Calculated properties

DFT (r2SCAN) predicts that a Ga atom (bonded to 4 O; 2.01 Å from the defect) at an O vacancy (charge +2; the missing O was bonded to 3 Ga; nearest metals Ga at 2.0 Å, Ga at 2.2 Å, Ga at 2.4 Å, Zn at 3.1 Å and Ga at 3.1 Å) in amorphous gallium-zinc oxide (2:1 Ga:Zn) (remark: such values missed their lab check; a learned potential made the glass; the sign means little, as η is near 1) has a C_Q (e²qQ/h) of ⁷¹Ga of -12.7 MHz and an asymmetry η_Q of the quadrupole coupling tensor of 0.95.

r²SCAN with semicore states gives a Ga atom (bonded to 4 O at 1.81 to 1.90 Å) in amorphous InGaZnO4 (defect-free quenched configuration #3) (remark: such values missed their lab check; a learned potential made the glass) a C_Q (e²qQ/h) of ⁷¹Ga of 11.3 MHz.

r²SCAN with semicore states predicts that a Ga atom (bonded to 4 O at 1.82 to 1.88 Å) (the lower in coupling of 2 such) in amorphous In-Ga-Zn-O (In:Ga:Zn = 2:3:1) (defect-free quenched configuration #1) (remark: such values missed their lab check; a learned potential made the glass) has a C_Q (e²qQ/h) of ⁷¹Ga of -11.5 MHz.

HSE06 on r²SCAN geometries predicts that a Ga atom (bonded to 4 O at 1.81 to 1.92 Å) (the lower in coupling of 2 such) in amorphous In-Ga-Zn-O (In:Ga:Zn = 4:2:3) (defect-free quenched configuration #4) (remark: such values missed their lab check; a learned potential made the glass) has a C_Q (e²qQ/h) of ⁷¹Ga of 19.4 MHz.